Calculated properties

With r2SCAN with HSE06's shift, we obtain for In0.49Sn0.4W0.11O1.865 glass (remark: a learned potential made the glass) a theoretical Tauc gap of 2.82 eV and a refractive index at 633 nm of 2.102.